First-principles data

## Ge$_2$ZnS$_2$Te in P$\bar{3}$m1, no. 164
MACE-MPA-0 (machine-learned potential) results
remark: without LO-TO splitting
highest optical phonon frequency at Γ: 228 cm⁻¹

## Ni6AlGaSi4 in P6/mmm
DFT-HSE06 results
remark: without LO-TO splitting
highest optical phonon frequency at Γ: 454 cm⁻¹

## C$_6$H$_8$Cl$_2$N$_2$Ni in P2/c, no. 13
rVV10 results
remark: without LO-TO splitting
highest optical phonon frequency at Γ: 3233 cm⁻¹

## Mg$_4$IrNiIn$_2$ in P$\bar{6}$m2, no. 187
DFT-PBEsol results
remark: without LO-TO splitting
highest optical phonon frequency at Γ: 302 cm⁻¹

## COTe in R3m, no. 160, +2% strain along [11$\bar{2}$0], no Poisson relaxation
HSE06+D3 results
remark: doubtful: the differences between the cells may be largely numerical noise or rounding; without LO-TO splitting
highest optical phonon frequency at Γ: 2034 cm⁻¹

## ordered Ni$_2$In$_{0.5}$Ga$_{2.5}$ in Cm, no. 8
PET-OMat-S (machine-learned potential) results
remark: without LO-TO splitting
highest optical phonon frequency at Γ: 265 cm⁻¹

## CaMg$_6$La in P$\bar{6}$m2, no. 187
BEEF-vdW results
remark: without LO-TO splitting
highest optical phonon frequency at Γ: 214 cm⁻¹

## Sc$_2$FeAl$_4$Sn$_2$ in I4/mmm, no. 139
HSEsol results
remark: without LO-TO splitting
highest optical phonon frequency at Γ: 425 cm⁻¹

## CrWP$_8$ in C2, no. 5
PET-OMat-S (machine-learned potential) results
remark: without LO-TO splitting
highest optical phonon frequency at Γ: 510 cm⁻¹

## NbRhCu$_2$Ni$_2$ in Imm2, no. 44
PET-OMat-S (machine-learned potential) results
remark: without LO-TO splitting
highest optical phonon frequency at Γ: 401 cm⁻¹

## chlorogermane (GeH$_3$Cl) in Cmc2$_1$, no. 36
DFT (LDA) results
remark: without LO-TO splitting
highest optical phonon frequency at Γ: 2159 cm⁻¹

## Hg$_4$CdSe$_4$Te in Imm2, no. 44
Stillinger-Weber (force field) results
remark: without LO-TO splitting
highest optical phonon frequency at Γ: 236 cm⁻¹

## Nb$_3$CrC$_2$N$_2$ in P3m1, no. 156
PET-OMat-S (machine-learned potential) results
remark: without LO-TO splitting
highest optical phonon frequency at Γ: 686 cm⁻¹

## NaAc$_2$RuSe$_6$ in Fm$\bar{3}$m, no. 225
DFT-PBEsol results
remark: not the ground state; without LO-TO splitting
highest optical phonon frequency at Γ: 328 cm⁻¹

## TaMoCo in P3m1
EAM (force field) results
remark: without LO-TO splitting
highest optical phonon frequency at Γ: 229 cm⁻¹

## Cd$_3$ZnSeTe$_3$ in P3m1, no. 156
Stillinger-Weber (force field) results
remark: without LO-TO splitting
highest optical phonon frequency at Γ: 266 cm⁻¹

## MoCoSi in P4/nmm, no. 129
DFT-HSE06 results
remark: without LO-TO splitting
highest optical phonon frequency at Γ: 464 cm⁻¹

## In$_7$P$_2$As$_4$Sb in R3m, no. 160
PET-OMAD-S+D3(BJ) (machine-learned potential) results
remark: without LO-TO splitting
highest optical phonon frequency at Γ: 322 cm⁻¹

## neptunium (Np) in P4/nmm, no. 129, under biaxial strain of +2% in the (001) plane
DFT-PBEsol results
remark: without LO-TO splitting
highest optical phonon frequency at Γ: 134 cm⁻¹

## Pt$_6$NiBi in P4/mmm, no. 123
PET-OMat-S (machine-learned potential) results
remark: without LO-TO splitting
highest optical phonon frequency at Γ: 186 cm⁻¹

## CS$_{14}$ in R$\bar{3}$m, no. 166, pressurized to 1.5 GPa
r2SCAN+D3(BJ) results
remark: without LO-TO splitting
highest optical phonon frequency at Γ: 1551 cm⁻¹

## HgCdSeTe in P$\bar{4}$m2, no. 115
PET-OMat-S (machine-learned potential) results
remark: without LO-TO splitting
highest optical phonon frequency at Γ: 159 cm⁻¹

## In$_5$As$_3$S$_3$ in Pmm2, no. 25
PET-MAD-S 1.6 (machine-learned potential) results
remark: without LO-TO splitting
highest optical phonon frequency at Γ: 364 cm⁻¹

## SrHfTeO$_6$ in P312, no. 149
N12 results
remark: without LO-TO splitting
highest optical phonon frequency at Γ: 686 cm⁻¹

## CClSb in I4mm, no. 107
MACE-MPA-0+D3(BJ) (machine-learned potential) results
remark: without LO-TO splitting
highest optical phonon frequency at Γ: 1124 cm⁻¹

## CoPd7 in Fm-3m
DFT-r2SCAN results
remark: without LO-TO splitting
highest optical phonon frequency at Γ: 239 cm⁻¹

## SrIrPdO$_6$ in P312, no. 149
PET-OMat-S (machine-learned potential) results
remark: without LO-TO splitting
highest optical phonon frequency at Γ: 649 cm⁻¹

## In$_2$Ga$_2$SnO$_8$ in C2/m, no. 12
MACE-MPA-0 (machine-learned potential) results
remark: doubtful: it relaxed to a cell whose proportions differ from the given one's by over 8%; without LO-TO splitting
highest optical phonon frequency at Γ: 656 cm⁻¹

## EuPtAl2 in R-3m
MACE-MPA-0 (machine-learned potential) results
remark: without LO-TO splitting
highest optical phonon frequency at Γ: 337 cm⁻¹

## MgSnSi$_2$O$_7$ in C2, no. 5
rigid-ion Morse (force field) results
remark: without LO-TO splitting
highest optical phonon frequency at Γ: 1002 cm⁻¹

## Ru6Sn5P in Immm
PET-OMat-S (machine-learned potential) results
remark: without LO-TO splitting
highest optical phonon frequency at Γ: 212 cm⁻¹

## CsKS in Pnma, no. 62
DFT-PBEsol results
remark: without LO-TO splitting
highest optical phonon frequency at Γ: 188 cm⁻¹